Computed values

ZrS$_{5}$ (space group Cmcm)
functional: rev-vdW-DF2
D$_{calc}$: 3.13 g cm⁻³
energy above the convex hull of competing phases: 133 meV per atom
DOS at the Fermi level: 0.01 per eV per atom

cubic perovskite SrCrO$_{3}$
functional: r²SCAN
D$_{calc}$: 5.63 g cm⁻³
energy above the convex hull of competing phases: 21 meV per atom
cohesion energy: 5.42 eV per atom
DOS at the Fermi level: 0.44 per eV per atom

CsDyBeTe3 (space group Cmcm)
functional: r²SCAN+rVV10
D$_{calc}$: 5.49 g cm⁻³
energy above the convex hull of competing phases: 22 meV per atom

KLiTiF6 (space group P312)
functional: r²SCAN
D$_{calc}$: 2.60 g cm⁻³
energy above the convex hull of competing phases: 8 meV per atom
cohesion energy: 4.89 eV per atom

cubic SrTiO$_{3}$
functional: r²SCAN+U
D$_{calc}$: 5.09 g cm⁻³
energy above the convex hull of competing phases: -47 meV per atom
measured: density = 5.1 g/cm³ (cubic, 298 K)

SnS (space group Cmc2$_{1}$)
functional: r²SCAN+rVV10
D$_{calc}$: 5.07 g cm⁻³
energy above the convex hull of competing phases: 7 meV per atom
cohesion energy: 3.79 eV per atom
measured: SnS (Pnma): cohesive energy = 682 kJ/mol (heats of formation); SnS (orthorhombic, Pnma): density = 5.22 g/cm³ (298 K)

Mn2TiO6 (space group P-31m)
functional: r²SCAN
D$_{calc}$: 4.96 g cm⁻³
energy above the convex hull of competing phases: 30 meV per atom
cohesion energy: 5.55 eV per atom

Nb$_{3}$Se$_{4}$ (space group P6$_{3}$/m)
functional: r²SCAN
D$_{calc}$: 6.41 g cm⁻³
energy above the convex hull of competing phases: -48 meV per atom
cohesion energy: 5.23 eV per atom
DOS at the Fermi level: 0.46 per eV per atom